First-principles data

Within WC, HgPt3(111) (Pm-3m) (9.2 Å film) (remark: doubtful: it includes the strain energy of another functional's geometry) is found to have an E_surf of 1.3 J m-2.
Within LAK, orthorhombic magnesium silicon nitride(010) (9.7 Å film) (remark: doubtful: it includes the strain energy of another functional's geometry) is found to have an E_surf of 2.1 J m-2.
Within SevenNet-l3i5 (machine-learned potential), AlAsGa2P2(11-20) (P3m1) (5.9 Å film) is found to have an E_surf of 0.8 J m-2.
ordered PbS0.5Te0.5(11-20) (R-3m) (6.5 Å film) was studied in PBEsol, where its E_surf equals 0.5 J m-2.
Within PET-OMAD-S (machine-learned potential), OTi2Zr(100) (Cmmm) (7.0 Å film) is found to have an E_surf of 1.7 J m-2.
Within PET-OMat-S (machine-learned potential), CoTi(110) (Pm-3m) (8.3 Å film) is found to have an E_surf of 1.7 J m-2.
Within SevenNet-l3i5 (machine-learned potential), BaNiS2(100) (P4/nmm) (6.5 Å film) is found to have an E_surf of 0.5 J m-2.
The (001) surface of CaSeO4 (I41/a) (5.8 Å film) was studied in MACE-MPA-0 (machine-learned potential), where its E_surf equals 0.4 J m-2.
Within PBE+D3(BJ), theta-aluminium oxide(100) (22.9 Å film) (remark: doubtful: it includes the strain energy of another functional's geometry) is found to have an E_surf of 1.0 J m-2. In experiments on Al2O3 (phase not stated), the mean surface energy is 0.905 J/m² (face).
ordered AlP0.5As0.5(110) (Pmn21) (3.4 Å film) was studied in PW91 (remark: doubtful: it includes the strain energy of another functional's geometry), where its E_surf equals 0.6 J m-2.
Within PET-OMat-S (machine-learned potential), the (100) surface of rutile VO2 (P42/mnm) (4.6 Å film) is found to have an E_surf of 1.0 J m-2.
Within SCAN, the (11-20) surface of Al2GaP2As (P3m1) (7.8 Å film) (remark: doubtful: it includes the strain energy of another functional's geometry) is found to have an E_surf of 0.9 J m-2.
Al3As2P(100) (I-4m2) (9.9 Å film) was studied in SevenNet-0 (machine-learned potential), where its E_surf equals 0.7 J m-2.
The (10-10) surface of AgCl (P63mc) (10.9 Å film) was studied in PBEsol, where its E_surf equals 0.0 J m-2.
The (11-20) surface of SiC (silicon carbide) (P3m1) (4.6 Å film) was studied in PBEsol (remark: doubtful: it includes the strain energy of another functional's geometry), where its E_surf equals 2.7 J m-2. In experiments on SiC (hexagonal, P63mc), the mean surface energy is 3 J/m².
FeS2Se2Ti2(001) (C2/m) (5.2 Å film) was studied in MACE-MPA-0 (machine-learned potential), where its E_surf equals 1.0 J m-2.
Within LDA, the (100) surface of Cs2S3 (dicesium trisulfide) (Cmc21) (7.6 Å film) (remark: doubtful: it includes the strain energy of another functional's geometry) is found to have an E_surf of 0.3 J m-2.
The (100) surface of IrCu5 (C2/m) (18.8 Å film) was studied in r2SCAN, where its E_surf equals 1.7 J m-2.
ordered W0.5Mo0.5Ge2(110) (Cmme) (8.1 Å film) was studied in MACE-MPA-0 (machine-learned potential), where its E_surf equals 1.6 J m-2.
bct indium(100) (3.8 Å film) was studied in LDA, where its E_surf equals 0.6 J m-2. Experiment gives In (I4/mmm) a mean surface energy of 0.63 J/m² (generally measured just below the melting point).
CGePb2(11-20) (R3m) (6.1 Å film) was studied in PBE+D3 (remark: doubtful: it includes the strain energy of another functional's geometry), where its E_surf equals 0.0 J m-2.
Within MACE-MPA-0 (machine-learned potential), AgRu3(110) (P4/mmm) (7.6 Å film) is found to have an E_surf of 2.0 J m-2.
chalcopyrite copper gallium selenide(110) (7.9 Å film) was studied in PW91 (remark: doubtful: it includes the strain energy of another functional's geometry), where its E_surf equals 0.4 J m-2.
Within revPBE, FeGaMo(100) (I4mm) (5.7 Å film) (remark: doubtful: it includes the strain energy of another functional's geometry) is found to have an E_surf of 2.2 J m-2.
The (001) surface of NaHg (Cmcm) (5.4 Å film) was studied in SevenNet-0 (machine-learned potential) (remark: doubtful), where its E_surf equals 0.2 J m-2.
AgCuIn4(100) (I422) (13.5 Å film) was studied in PET-OMAD-S (machine-learned potential), where its E_surf equals 0.7 J m-2.
Within r2SCAN, Co2Ge2La(100) (I4/mmm) (6.0 Å film) is found to have an E_surf of 1.6 J m-2.
Within LDA, IrNiSi2(100) (Pmn21) (3.5 Å film) (remark: doubtful: it includes the strain energy of another functional's geometry) is found to have an E_surf of 2.1 J m-2.
Ge2Si2TaTi(110) (F222) (8.4 Å film) was studied in PET-OMat-S (machine-learned potential), where its E_surf equals 2.0 J m-2.
LuO3Y(11-20) (P63/mmc) (5.5 Å film) was studied in PET-MAD-S 1.6 (machine-learned potential), where its E_surf equals 1.6 J m-2.
Within PET-MAD-S 1.6 (machine-learned potential), the (110) surface of ZnTe (zinc telluride) (6.6 Å film) is found to have an E_surf of 0.4 J m-2. When it is measured, the surface energy is 0.56 J/m² ((110) face, fracture energy, fracture experiments).
Within PET-OMat-S (machine-learned potential), monoclinic gallium sesquisulfide(010) (Cc) (13.1 Å film) is found to have an E_surf of 0.4 J m-2.